DFT results

According to r2SCAN meta-GGA, Co at the coincidence interface of Mo(110) with N-terminated TiN(111) (most stable site, one solute atom per 0.98 nm², matched at 14:13 surface cells, rotated by 0.8°, TiN strained by 0.2% and -2.7%) (remark: an idealized interface, with no sites tried inside the TiN) has a minimum Co-Mo distance from the solute of 2.68 angstrom, a minimum Co-N distance from the solute of 3.59 angstrom, an atoms-in-molecules (AIM) charge of the Co solute atom of -0.30 e, a Hirshfeld magnetic moment of the Co solute of 1.76 μ_B and a Co solute Voronoi volume of 15.6 Å^3.